Calculated properties

## SrAu2Al3 (C2/m)
r²SCAN results
maximum ρλ over the transport axes: 26.4 ×10⁻¹⁶ Ω m²

## Pd3As2 (Ibam)
r²SCAN results
maximum ρλ over the transport axes: 18.6 ×10⁻¹⁶ Ω m²

## BaPdPtAl2 (P4/nmm)
r²SCAN results
maximum ρλ over the transport axes: 36.3 ×10⁻¹⁶ Ω m²

## PdCuIn4 (P4/mmm)
r²SCAN results
maximum ρλ over the transport axes: 12.4 ×10⁻¹⁶ Ω m²

## YAu4Al3 (P4/mmm)
r²SCAN results
maximum ρλ over the transport axes: 14.8 ×10⁻¹⁶ Ω m²

## Ag3BO3 (R32)
r²SCAN results
maximum ρλ over the transport axes: 130 ×10⁻¹⁶ Ω m²

## PtAg4Au3 (C2/m)
r²SCAN results
maximum ρλ over the transport axes: 12.5 ×10⁻¹⁶ Ω m²

## MgRuAl4 (Pmma)
r²SCAN results
maximum ρλ over the transport axes: 24.0 ×10⁻¹⁶ Ω m²

## SrPdAuAl2 (P4/nmm)
r²SCAN results
maximum ρλ over the transport axes: 25.1 ×10⁻¹⁶ Ω m²

## Ti3Ta2C4 (C2/m)
r²SCAN results
maximum ρλ over the transport axes: 29.9 ×10⁻¹⁶ Ω m²

## Ba2Pt4Zn3Sn (P-4m2)
r²SCAN results
maximum ρλ over the transport axes: 47.8 ×10⁻¹⁶ Ω m²

## MgIrGa5 (P4/mmm)
r²SCAN results
maximum ρλ over the transport axes: 19.5 ×10⁻¹⁶ Ω m²

## La6Pd2Au (Immm)
r²SCAN results
maximum ρλ over the transport axes: 36.6 ×10⁻¹⁶ Ω m²

## Mg7Rh3 (C2/m)
r²SCAN results
maximum ρλ over the transport axes: 17.6 ×10⁻¹⁶ Ω m²

## Ba4GeBi4 (P42/nmc)
r²SCAN+rVV10 results
maximum ρλ over the transport axes: 610 ×10⁻¹⁶ Ω m²

## Au2Zn8In (C2/m)
r²SCAN results
maximum ρλ over the transport axes: 17.9 ×10⁻¹⁶ Ω m²

## TiMoSi4 (C2/m)
r²SCAN results
maximum ρλ over the transport axes: 21.1 ×10⁻¹⁶ Ω m²

## MnPdAu4 (C2/m)
r²SCAN results
maximum ρλ over the transport axes: 19.0 ×10⁻¹⁶ Ω m²

## Ba3Zn2In3 (Cmcm)
r²SCAN results
maximum ρλ over the transport axes: 58.8 ×10⁻¹⁶ Ω m²

## CuBSe2 (C2/m)
r²SCAN results
maximum ρλ over the transport axes: 134 ×10⁻¹⁶ Ω m²

## MnCo4Ge6 (I-42m)
r²SCAN results
maximum ρλ over the transport axes: 43.9 ×10⁻¹⁶ Ω m²
spin polarization of the current: 4 %

## GdNiAl (P-62m)
r²SCAN results
maximum ρλ over the transport axes: 29.4 ×10⁻¹⁶ Ω m²
spin polarization of the current: 10 %

## Nb9Te8 (P1)
r²SCAN results
maximum ρλ over the transport axes: 174 ×10⁻¹⁶ Ω m²

## Cs3Ag2LaF9 (P-3m1)
r²SCAN results
maximum ρλ over the transport axes: 301 ×10⁻¹⁶ Ω m²
spin polarization of the current: -100 %

## BaMg2InGa (I4mm)
r²SCAN results
maximum ρλ over the transport axes: 19.6 ×10⁻¹⁶ Ω m²

## Pd7BiP2 (I4/mmm)
r²SCAN results
maximum ρλ over the transport axes: 98.2 ×10⁻¹⁶ Ω m²

## TlV2O6 (C2/m)
r²SCAN results
maximum ρλ over the transport axes: 332 ×10⁻¹⁶ Ω m²

## FeCo5Ni12 (Cmmm)
r²SCAN results
maximum ρλ over the transport axes: 10.3 ×10⁻¹⁶ Ω m²
spin polarization of the current: 69 %

## Sc2FeAu (P4/mmm)
r²SCAN results
maximum ρλ over the transport axes: 14.3 ×10⁻¹⁶ Ω m²
spin polarization of the current: 41 %

## Ca2Ni3Si2 (C2/m)
r²SCAN results
maximum ρλ over the transport axes: 76.6 ×10⁻¹⁶ Ω m²

## Ti3NbGe2C2 (P3m1)
r²SCAN results
maximum ρλ over the transport axes: 21.6 ×10⁻¹⁶ Ω m²

## Nb5VMn4 (P4/mmm)
r²SCAN results
maximum ρλ over the transport axes: 23.5 ×10⁻¹⁶ Ω m²